Pb$_{4}$La$_{4}$Ti$_{7}$O$_{24}$ [I4/mmm, tetragonal] by r2SCANh -> calculated band gap E$_{g}$ 2.7 eV
KMgI$_{3}$ [Pnma, orthorhombic] by HSE06 -> calculated band gap E$_{g}$ 4.3 eV
Ge$_{3}$SiH$_{4}$ [P3m1, trigonal] by r2SCAN+rVV10 -> calculated band gap E$_{g}$ 1.6 eV
zinc-blende CdSe by HSE06 -> calculated band gap E$_{g}$ 1.5 eV [experiment: band gap = 1.7 eV (sphalerite, 300 K, direct)]
tetragonal PbTiO$_{3}$ by r2SCAN+rVV10 -> calculated band gap E$_{g}$ 2.0 eV
Ga$_{13}$O$_{2}$N$_{11}$ [I$\bar{4}$m2, tetragonal] by PBEsol -> calculated band gap E$_{g}$ 0.0 eV
CsNaSnF$_{6}$ [Pbcn, orthorhombic] by HSE06 -> calculated band gap E$_{g}$ 7.8 eV
MnSi$_{3}$P$_{5}$ [P1, triclinic] by HSE06 -> calculated band gap E$_{g}$ 1.5 eV
ottemannite Sn2S3 [Pnma] by HSE06 -> calculated band gap E$_{g}$ 1.2 eV [experiment: band gap = 1.1 eV (single crystal, 300 K, indirect, XPS and IPES)]
SrLaAlHfO$_{6}$ [R3, rhombohedral] by HSE06 -> calculated band gap E$_{g}$ 6.1 eV
Zn$_{4}$W$_{4}$Mo$_{3}$N$_{14}$ [P$\bar{6}$m2, hexagonal] by HSE06 -> calculated band gap E$_{g}$ 1.2 eV
LiMoO2 [P-1] by HSE06 -> calculated band gap E$_{g}$ 1.8 eV
Li$_{2}$TiOF$_{4}$ [Pnma, orthorhombic] by r2SCAN+rVV10 -> calculated band gap E$_{g}$ 4.7 eV
Li$_{4}$RhN$_{2}$ [P6$_{3}$/mmc, hexagonal] by r²SCAN -> calculated band gap E$_{g}$ 0.0 eV
K$_{2}$Pd$_{3}$PtSe$_{6}$ [P$\bar{3}$m1, trigonal] by HSE06 -> calculated band gap E$_{g}$ 1.8 eV
BaAgP [P63/mmc] by DD-r2SCANH with spin-orbit coupling -> calculated band gap E$_{g}$ 0.8 eV
SnGeBr$_{8}$ [F$\bar{4}$3m, cubic] by HSE06 -> calculated band gap E$_{g}$ 3.1 eV
BeGaAsTe [P3m1] by HSEsol -> calculated band gap E$_{g}$ 1.6 eV
SiS$_{2}$F$_{12}$ [Pnnm, orthorhombic] by HSE06 -> calculated band gap E$_{g}$ 7.5 eV
MgVSiO$_{4}$ [Imma, orthorhombic] by r2SCANh -> calculated band gap E$_{g}$ 3.7 eV
InGeS [P$\bar{3}$m1, trigonal] by DD-r2SCANH with spin-orbit coupling -> calculated band gap E$_{g}$ 1.2 eV
Y4Al4O11 [P1] by HSE06 -> calculated band gap E$_{g}$ 2.8 eV
MgAl4Te7 [P1] by HSEsol -> calculated band gap E$_{g}$ 2.0 eV
Sc$_{3}$Os$_{3}$Ge$_{2}$Si [P$\bar{6}$2m, hexagonal] by r²SCAN -> calculated band gap E$_{g}$ 0.0 eV
KCa3GaAl2Ge3O14 [P1] by HSE06 -> calculated band gap E$_{g}$ 5.2 eV
SmY$_{2}$Ta$_{3}$O$_{12}$ [C2/c, monoclinic] by HSE06 (remark: 4f levels left out) -> calculated band gap E$_{g}$ 5.7 eV
Ba$_{10}$Au$_{5}$Al [Fmm2, orthorhombic] by r²SCAN -> calculated band gap E$_{g}$ 0.0 eV
Cu$_{2}$CdSnTe$_{3}$S [Cm, monoclinic] by HSE06 -> calculated band gap E$_{g}$ 0.7 eV
K2ZnMo2O8 [P-4] by HSE06 -> calculated band gap E$_{g}$ 5.4 eV
Zn3TiGe2N6 [Pna21] by HSE06 -> calculated band gap E$_{g}$ 3.9 eV
BaAgHSe [P4/nmm] by TASK -> calculated band gap E$_{g}$ 2.6 eV
LiNd$_{2}$O$_{3}$ [Immm, orthorhombic] by r²SCAN (remark: 4f levels left out) -> calculated band gap E$_{g}$ 0.0 eV